1. the reaction MoO2(CH3)Cl* → MoO2Cl* + CH3* on Mo(111): RPBE//rev-vdW-DF2 (remark: this method puts whole depositions too far uphill) reaction energy (each species adsorbed separately) -0.42 eV
2. gaseous ZrHCl2, name: dichlorohydridozirconium: PBE0-D3(BJ)//ωB97X-D3(BJ) (remark: not checked against measurements; a ground state's spin is unsure) adiabatic electron affinity 1.33 eV, anion vertical detachment energy 1.52 eV
3. β-silicon nitride [P6₃/m, No. 176], Al-for-Si substitution (Al(Si)), total magnetic moment 1 μB for q = 0 and 0 μB for q = -1: HISS mass-weighted displacement ΔQ between the charge states (0/-1) 1.18 amu^½ Å, largest displacement of an atom between the charge states (0/-1) 0.11 Å
4. the aqueous cleavage of the Si-N bond of Si(NH2)3-NHSiH3 (a cluster model of silicon nitride) by H2F3⁻, 3 further explicit waters, etchant at 1 mol/L, an alternative to the lowest path found, associative path: LC-ωPBE-D3(BJ)/SMD//B3LYP-D4 (remark: this method missed its lab check; ωB97M-V's Si-N barriers are far below those from measured etch rates) Gibbs energy barrier at 25 °C (largest rise from the reactants or any minimum reached first) 50.5 kJ/mol
5. a free-standing (100) film of 6 cation layers cut from monoclinic (P21/c) Hf0.5Zr0.5O2, Hf and Zr in alternate planes, with 1 × (O replaced by 2 F) on each face per 27 Å² cell: r2SCAN+rVV10 (remark: not checked against measurements) effective coordination number in cation layer 1 (counted from the face with the higher vacuum level) 5.4, effective coordination number in cation layer 2 (counted from the face with the higher vacuum level) 6.7, effective coordination number in cation layer 3 (counted from the face with the higher vacuum level) 6.8, effective coordination number in cation layer 4 (counted from the face with the higher vacuum level) 6.8, effective coordination number in cation layer 5 (counted from the face with the higher vacuum level) 6.7, effective coordination number in cation layer 6 (counted from the face with the higher vacuum level) 5.7
6. amorphous Ga-Zn-O with Ga:Zn = 1:2, Zn atom (neighbours O at 1.94, 1.95, 2.01 and 2.09 Å; nearest metal Zn at 2.85 Å; 4.9 Å from the defect) at an O vacancy (charge +1; the missing O was bonded to 1 Ga and 2 Zn; nearest metals Ga at 1.9 Å, Zn at 2.2 Å, Zn at 2.3 Å, Zn at 3.3 Å and Zn at 3.4 Å): r2SCAN (remark: not checked against measurements; a learned potential made the glass; the isotropic part lacks core polarization; this form is never the stable one in HSE06) isotropic ⁶⁷Zn hyperfine coupling 15.8 MHz, principal ⁶⁷Zn hyperfine value (smallest in size) 14.9 MHz, principal ⁶⁷Zn hyperfine value (middle in size) 15.3 MHz, principal ⁶⁷Zn hyperfine value (largest in size) 17.3 MHz
7. fragmentation of an isolated Sb(NH₂)₃ molecule into Sb(NH₂)₂⁻ and NH₂ upon electron attachment: CCSD(T)//ωB97X-D3(BJ) (remark: not checked against measurements) thermochemical threshold energy at 0 K 2.00 eV
8. Cu (111), bare, reaction Co(CO)3(NO) → Co(CO)3* + NO*, surface cell area 0.88 nm², p = 10 Pa: transition-state theory on rev-vdW-DF2//r2SCAN+rVV10 (remark: this method missed its lab check on sticking probabilities; a structure isn't fully relaxed; with estimated vibrations) log10 of the rate constant of the reaction from the adsorbed state in s⁻¹ (250 °C) 10.8
9. CH₃* → CH₂* + H* step on the Si-terminated PtSi(011) slab (axes b < a < c): optB88-vdW//rev-vdW-DF2 (remark: not checked against measurements) reaction energy (each species adsorbed separately) 0.90 eV
10. α-quartz silica [P3₂21, No. 154], Al-for-Si substitution complexed with a C-for-Si substitution (Al(Si)–C(Si)), charge +1, spin 1, about C1 symmetry, nucleus: O with 1 Si at 1.66 Å, with the most spin: HSE06 principal ¹⁷O hyperfine value (smallest in size) 47.5 MHz, principal ¹⁷O hyperfine value (middle in size) 48.2 MHz, principal ¹⁷O hyperfine value (largest in size) -155 MHz, core-polarization part of the isotropic ¹⁷O hyperfine coupling 56.3 MHz
11. gas-phase reaction Mo(CO)5(PF3) → Mo(CO)5 + PF3: a collision-limit estimate on PBE0-D3(BJ) (remark: not checked against measurements) log10 of an upper bound on the high-pressure rate constant in s⁻¹ (200 °C) 0.2, log10 of an upper bound on the high-pressure rate constant in s⁻¹ (300 °C) 3.3, log10 of an upper bound on the high-pressure rate constant in s⁻¹ (400 °C) 5.4
12. In-Ga-Zn oxide (amorphous, 1:3:2 metal atomic ratio), O atom (bonded to 2 Ga and 1 Zn; 2.95 Å from the defect) at an O vacancy holding two H (charge 0; as two H on metals; the missing O was bonded to 2 Ga and 1 Zn; nearest metals Ga at 1.9 Å, Ga at 2.0 Å, Zn at 2.2 Å, Ga at 3.1 Å and Ga at 3.2 Å): r2SCAN (remark: not checked against measurements; a learned potential made the glass; with the core hole its sign may differ) initial-state O 1s binding-energy shift (relative to its element's mean in the defect-free film) 0.33 eV, initial-state O 1s binding-energy shift (relative to the same atom without the defect) 0.05 eV
13. CH₂CHCHCH* → CH₂CHCCH* + H* on Ru(10-15): optB88-vdW//rev-vdW-DF2 (remark: the same calculation in rev-vdW-DF2 missed its lab check) activation barrier from the adsorbed reactant 0.40 eV
14. third transition state in the aqueous cleavage of the Si-N bond of Si(OH)3-N(SiH3)2 (a cluster model of silicon nitride) by water, 3 further explicit waters, in pure water, associative path; at this point: Si-N breaks: ωB97M-V/SMD//B3LYP-D4 Si-N Wiberg bond order (bond to the leaving group) 0.22, intrinsic atomic orbital charge on the central Si 1.89 e, intrinsic atomic orbital charge on the leaving N -1.12 e
15. gas-phase dissociation Co(EtCp) → Co + EtCp: ωB97M-V//ωB97X-D3(BJ) (remark: not checked against measurements; unsure, as CCSD(T) disagrees) bond dissociation energy at 0 K 2.95 eV
16. clean copper (111) versus OH-terminated amorphous SiO₂ (4.1 OH/nm²), initial uptake of bis(cyclopentadienyl)dimethylhafnium after the inhibitor (dimethylamino)trimethylsilane (100 Pa; a layer with a one-molecule gap in each cell wherever it stays), under 10 Pa of precursor: transition-state theory on r2SCAN+rVV10 (no better than guessing on published processes) (remark: this method missed its lab check on sticking probabilities; first steps on ideal surfaces, not a film's selectivity; one patch of a glass that a learned potential made; the limits are for a further step that takes 1 s or no time; the slab has a lower form; this approach missed its lab check on selectivity; uptake on Cu(111) may be too high; uptake on SiO2 is rough) lower limit of log10 of the uptake rate on Cu(111) over that on SiO2 (150 °C) 2.3, lower limit of log10 of the uptake rate on Cu(111) over that on SiO2 (250 °C) 0.7, upper limit of log10 of the uptake rate on Cu(111) over that on SiO2 (150 °C) 7.1, upper limit of log10 of the uptake rate on Cu(111) over that on SiO2 (250 °C) 5.8
17. cubic Y2O3 [Ia-3], vacancy of Y, charge +1, spin 1, on the Y site with 6 O at a mean 2.28 Å, about C1 symmetry, nucleus: O with 3 Y at 2.28 to 2.40 Å, with the most spin: r2SCAN on HSE06 geometries (remark: the state is in doubt; in a test radical the isotropic part was over 25% off the all-electron value) isotropic ¹⁷O hyperfine coupling a -42.4 MHz, axial ¹⁷O hyperfine coupling b (A∥ = a + 2b) -56.1 MHz
18. low-density non-crystalline InGaZnO₄ (mass density 4.75 g/cm³), O atom (bonded to 3 In and 1 Zn; 3.35 Å from the defect) at an O vacancy (charge +2; the missing O was bonded to 3 In; nearest metals In at 2.2 Å, In at 2.3 Å, In at 2.6 Å, Ga at 3.3 Å and Zn at 3.7 Å): r2SCAN (remark: such values missed their lab check; a learned potential made the glass; includes a lasting rearrangement of the glass) quadrupole coupling C_Q of ¹⁷O 2.21 MHz, field-gradient asymmetry η 0.73
19. titanium film strained to the in-plane lattice constant of monolayer WSe₂: rev-vdW-DF2 (remark: the same calculation in r2SCAN+rVV10 missed its lab check on wetting) energy per atom to add monolayer 1 from the unstrained bulk metal (negative if it wets) 1.60 eV, energy per atom to add monolayer 2 from the unstrained bulk metal -0.06 eV, energy per atom to add monolayer 3 from the unstrained bulk metal 0.33 eV, change in surface energy from the first monolayer, against the bulk metal 2.72 J/m², binding energy per atom of the first monolayer against free atoms (positive if bound) 3.78 eV
20. gas-phase dissociative ionization e⁻ + Ti(NMe2)(OH)3 → Ti(NMe2)(OH)2 + OH⁺ + 2 e⁻: PBE0-D3(BJ)//ωB97X-D3(BJ) (remark: not checked against measurements) thermochemical threshold energy at 0 K 17.41 eV
21. surface reaction MoO₂Br₂(ads) + SiI₃(ads) → MoO₂Br(ads) + SiBrI₃(ads) on Si-terminated tetragonal MoSi₂(112): harmonic transition-state theory on r2SCAN+rVV10//rev-vdW-DF2 (remark: the same calculation in rev-vdW-DF2 missed its lab check on barriers; the surface itself rearranges; further bonds break past the saddle) log10 of the backward rate constant in s⁻¹ (300 °C, per site at unit coverages) 11.0
22. gas-phase ion-pair formation e⁻ + ZrCl(OMe)2 → Zr(OMe)2⁺ + Cl⁻ + e⁻: CCSD(T)//ωB97X-D3(BJ) (remark: not checked against measurements) thermochemical threshold energy at 0 K 7.71 eV
23. an antiparallel bilayer of HfSe2 sliding from AbC AcB to AbC BaC stacking, under a vertical pressure of 1 GPa, sites lettered from the bottom, anions in capitals: LDA (remark: the same calculation in r2SCAN+rVV10 missed its lab check) width of a shear domain wall (Frenkel-Kontorova model) 3.72 nm
24. cubic diamond (carbon), F on a lattice site (F(C)), total magnetic moment 1 μB for q = +2 and 0 μB for q = +1: HISS (remark: may be a broken-symmetry spin state; the carrier changes its orbital on the way; such barriers missed their lab check, and real ones can be far lower) classical capture barrier from the configuration-coordinate curves (hole capture at charge +1) 0.00 eV, Marcus capture barrier (hole capture at charge +1) 0.00 eV